Calculations on BaTi2Mn2O9 (space group Pmmn) with PBE+U yield a magnetization M of 0.43 μB/atom.
Calculations on Rb4K2Mn2O5 (space group P42/mnm) with r²SCAN yield a magnetization M of 0.00 μB/atom.